First-principles data

rev-vdW-DF2 run on ordered W0.25Mo0.75Te2 in Imm2, orthorhombic, +2% biaxial strain in the (010) plane finished: maximum distance from Te to its first-shell neighbors = 2.749 Å, strain perpendicular to the (010) plane = -1.093 %
PBE run on ordered PbS0.25Se0.375Te0.375 in Pmm2, orthorhombic finished: maximum distance from Te to its first-shell neighbors = 3.485 Å
PBE+D3(BJ) run on Mo2TeS3 in Cm, +2% uniaxial strain along [001] finished: maximum distance from Te to its first-shell neighbors = 2.717 Å, mean ε_trans = -0.375 %
PBE run on ordered Cd0.25Zn0.75S0.25Te0.75 in Pm, monoclinic, -1% biaxial strain in the (001) plane finished: maximum distance from Te to its first-shell neighbors = 2.858 Å, strain perpendicular to the (001) plane = 0.928 %
PBE+D3(BJ) run on InTe in C2/m, monoclinic, -4.5% biaxial strain in the (001) plane finished: maximum distance from Te to its first-shell neighbors = 2.886 Å, strain perpendicular to the (001) plane = 11.78 %
r2SCAN+D3(BJ) run on ordered YBiSe1.5Te1.5 in Cm, monoclinic, -1.5% biaxial strain in the (100) plane finished: maximum distance from Te to its first-shell neighbors = 3.244 Å, strain perpendicular to the (100) plane = 1.109 %
PBE run on Ge2Bi2Te5 in Cm, monoclinic, -1% biaxial strain in the (100) plane finished: maximum distance from Te to its first-shell neighbors = 3.452 Å, strain perpendicular to the (100) plane = 0.435 %
PBE+D3(BJ) run on VPtTe4 in P2/m, monoclinic, +1.5% biaxial strain in the (100) plane finished: maximum distance from Te to its first-shell neighbors = 2.744 Å, strain perpendicular to the (100) plane = -1.714 %
PBE run on GeSc2Se2Te2 in Imm2, orthorhombic, -2% uniaxial strain along [001] finished: maximum distance from Te to its first-shell neighbors = 3.048 Å, mean ε_trans = 0.250 %
PBE+D3(BJ) run on As2Te3 in C2/m, monoclinic, -0.8% uniaxial strain along [100] finished: maximum distance from Te to its first-shell neighbors = 3.123 Å, mean ε_trans = 0.131 %
PBE run on ordered GeS0.5Te0.5 in Pm, monoclinic, -0.8% biaxial strain in the (100) plane finished: maximum distance from Te to its first-shell neighbors = 3.121 Å, strain perpendicular to the (100) plane = 0.479 %
PBE run on Ru2CTe in Pmn21, orthorhombic finished: maximum distance from Te to its first-shell neighbors = 3.044 Å